Computed values

WSeS on GaSe
functional: r²SCAN+rVV10 with HSE06 band edges
conduction-band edge of WSeS above that of GaSe: -0.635 eV

WS2 on Cu2WS4
functional: r²SCAN+rVV10
areal binding energy: 14.58 meV/Å²
separation between the two sheets: 3.288 Å
interlayer dipole step: -0.007 eV

3C-SiC(001)/RhGa interface
functional: r2SCAN
interfacial energy σ: 0.41 J/m²

AlN(10-10)/ScPt interface
functional: r2SCAN
interfacial energy σ: 1.33 J/m²

Im-3m Na(110) on R3m InGaZnO4(11-20)
functional: r²SCAN+rVV10
remark: this method failed a lab check: work of separation
ideal work of separation: 1.52 J/m²

ZrSi on InGaP2(001)
functional: r²SCAN with HSE06 band edges
remark: this method failed a lab check: a barrier's change between two contacts on one III–V crystal; this method failed a lab check: a barrier's change between two nitrides or other such compounds on Si or Ge
n-type barrier height: 0.67 eV
p-type barrier height: 1.07 eV

I-42m Cu2CdSnTe4(103) on Immm Li2PdO2(001)
functional: r²SCAN+rVV10
ideal work of separation: 0.42 J/m²
minimum interfacial distance: 2.17 Å
dipole potential step across the interface: 1.11 eV

cubic SrF₂(111)/cubic Fe(111)
functional: r²SCAN+rVV10
remark: this method missed its lab check
film ε_∞,zz (z along the surface normal): 2.18

P42/nmc HfO2(001) on Fm-3m Ni(100)
functional: r²SCAN+rVV10
remark: this method missed its lab check
out-of-plane static permittivity of the film's bulk crystal: 16.9
electronic contribution to the film material's bulk dielectric constant along the normal: 4.48

cubic CoSi₂(110)/cubic MnSe(100)
functional: r²SCAN+rVV10
remark: this method failed a lab check: work of separation
ideal work of separation: 1.18 J/m²

rhombohedral CdCN₂(11-20) covered by cubic ThO₂(110)
functional: r²SCAN+rVV10 with HSE06 band edges
valence-band edge of ThO₂ above that of CdCN₂: -1.53 eV
conduction-band edge of ThO₂ above that of CdCN₂: 0.90 eV

face-centered cubic Pd(111)/rhombohedral InF₃(0001)
functional: r²SCAN+rVV10
remark: this method failed a lab check: work of separation
ideal work of separation: 0.70 J/m²